{"formula": "trigonal IrCrYO6", "sg": "P-31c", "xc": "the learned potential PET-OMATPES, at its own relaxed structure and not DFT's", "equilibrium volume predicted by a machine-learned interatomic potential [A^3/atom]": 12.00, "ML-potential energy of formation for structures optimised with the same potential [eV per atom]": -2.100, "machine-learned force field energy above the hull of competing phases at MLFF-optimised geometries [meV per atom]": 90}
{"formula": "RuICl7", "sg": "C2", "xc": "r2SCAN+rVV10", "atomic volume [A^3/atom]": 27}
{"formula": "NaHgAs", "sg": "P63/mmc", "xc": "DFT-PBE", "atomic volume [A^3/atom]": 26}
{"formula": "tetragonal GeSi2O6", "sg": "I-42d", "xc": "DFT-HSE06", "calculated bandgap [eV]": 7.1}
{"formula": "rhombohedral Sr3I2Cl4", "sg": "R-3m", "xc": "r2SCAN+rVV10", "ρ_calc [g/cm^3]": 3.58, "energy above the lowest-energy combination of other phases [meV per atom]": 38, "energy of cohesion [eV per atom]": 4.14}
{"formula": "rhombohedral WMn6O12", "sg": "R-3", "xc": "r2SCAN+U", "magnetization M [μB per atom]": 1.3}
{"formula": "LiCrVCl6", "sg": "Fdd2", "xc": "DFT-PBE", "atomic volume [A^3/atom]": 22}
{"formula": "triclinic LaAuO6Se", "sg": "P-1", "case": "gap: HSE06", "xc": "the Bethe-Salpeter equation (on r2SCAN's bands)", "BSE binding energy of the lowest singlet exciton [eV]": 1.691, "ΔE_ST [meV]": 390.1}
{"formula": "tetragonal GaPt2USi", "sg": "I4mm", "xc": "DFT-r2SCAN", "ρ_calc [g/cm^3]": 13.58, "energy above the lowest-energy combination of other phases [meV per atom]": 115, "energy of cohesion [eV per atom]": 5.65, "density of states at the Fermi energy [per eV per atom]": 0.76}
{"formula": "trigonal Bi2ScLi2Na", "sg": "P-3m1", "xc": "DFT-r2SCAN", "ρ_calc [g/cm^3]": 6.10, "energy above the lowest-energy combination of other phases [meV per atom]": 30, "energy of cohesion [eV per atom]": 2.79, "density of states at the Fermi energy [per eV per atom]": 0.09}
{"formula": "orthorhombic CdNaCsTe2", "sg": "Cccm", "xc": "r2SCANh", "calculated smallest direct gap [eV]": 2.69, "ρ_calc [g/cm^3]": 4.58}
{"formula": "cubic NbOsK2O6", "sg": "Fm-3m", "xc": "DFT-r2SCAN", "atomic volume [A^3/atom]": 12}
{"formula": "tetragonal Na3PS4", "sg": "P-421c", "xc": "DFT-HSE06", "magnetization M [μB per atom]": 0.0}
{"formula": "Mo3Cl7", "sg": "C2/m", "xc": "r2SCAN+U+rVV10", "ρ_calc [g/cm^3]": 3.36, "energy above the lowest-energy combination of other phases [meV per atom]": 166}
{"formula": "Nb2O2N", "sg": "P-3m1", "xc": "r2SCAN+rVV10", "atomic volume [A^3/atom]": 11}
{"formula": "triclinic CrAs2O7", "sg": "P1", "xc": "r2SCANh", "atomic volume [A^3/atom]": 12}
{"formula": "rhombohedral TcAg2Br6", "sg": "R-3", "xc": "r2SCAN+rVV10", "magnetization M [μB per atom]": 0.0}
{"formula": "A-type Sc2O3", "xc": "DFT-HSE06", "ΔE_f [eV per atom]": -3.6, "experiment": "Sc2O3 (cubic, Ia-3): formation enthalpy -1908.3 kJ/mol (298 K)"}
{"formula": "RbF3", "sg": "C2/m", "xc": "PBE0", "calculated bandgap [eV]": 5.3}
{"formula": "rhombohedral AuNiF6", "sg": "R-3", "xc": "r2SCAN+U", "max. atomic moment [Bohr magnetons]": 1.66, "saturation magnetization [T]": 0.12, "magnetic energy difference ΔE = E_other − E_FM (lowest-energy other order) [meV per magnetic atom]": 4}
{"formula": "tetragonal AlPt5Sb", "sg": "P4/mmm", "xc": "DFT-r2SCAN", "ρ_calc [g/cm^3]": 16.30, "energy above the lowest-energy combination of other phases [meV per atom]": 114, "energy of cohesion [eV per atom]": 5.39, "density of states at the Fermi energy [per eV per atom]": 0.16}
{"formula": "BaGeSb", "sg": "Cmcm", "xc": "r2SCAN+rVV10", "ρ_calc [g/cm^3]": 5.71, "energy above the lowest-energy combination of other phases [meV per atom]": 161, "energy of cohesion [eV per atom]": 3.68, "density of states at the Fermi energy [per eV per atom]": 0.68}
{"formula": "La3NiBi4Te2", "sg": "P4/nmm", "xc": "DFT-r2SCAN", "ΔE_f [eV per atom]": -1.1}
{"formula": "monoclinic CrFeAgF7", "sg": "Cc", "xc": "r2SCAN+U", "calculated bandgap [eV]": 1.8}
{"formula": "monoclinic Sc2BiSe3I3", "sg": "P21/m", "xc": "r2SCAN+D4", "ρ_calc [g/cm^3]": 5.04, "energy above the lowest-energy combination of other phases [meV per atom]": 33}
{"formula": "NaLiAl2Te4", "sg": "I-4", "xc": "DFT-HSE06", "atomic volume [A^3/atom]": 32}
{"formula": "BaICl", "sg": "Pnma", "xc": "r2SCAN+rVV10", "ΔE_f [eV per atom]": -2.6}
{"formula": "tetragonal Si2ON2", "sg": "I4/m", "xc": "DFT-r2SCAN", "magnetization M [μB per atom]": 0.0}
{"formula": "orthorhombic TiFeZnO4", "sg": "Imma", "xc": "r2SCAN+U", "ρ_calc [g/cm^3]": 5.05, "energy above the lowest-energy combination of other phases [meV per atom]": 21}
{"formula": "orthorhombic SnRa2Br3Cl3", "sg": "P212121", "xc": "HSEsol", "atomic volume [A^3/atom]": 32}
{"formula": "BaCoO2", "sg": "Imma", "xc": "DFT-r2SCAN", "magnetization M [μB per atom]": 0.0}
{"formula": "tetragonal GeTe2", "sg": "I-42d", "xc": "r2SCAN+rVV10", "shear modulus of elasticity [GPa]": 10, "Young's modulus [GPa]": 24}